Simulation summary

Y5Fe2Te2 [Cmcm], no spin; DFT (r2SCAN); density: 5.56 g/cm³; cohesive energy: 4.32 eV/atom; states at Fermi level: 0.589 per eV per atom
Ni<sub>2</sub>Cu(0001) slab [P-3m1, #164]; the study of adsorption in HSE06 (starting from r²SCAN's structures); adsorption energy of C by HSE06: 3.536 eV; adsorption energy of CH3 by HSE06: 0.78 eV; adsorption energy of C less that of CH3 by HSE06: 2.75 eV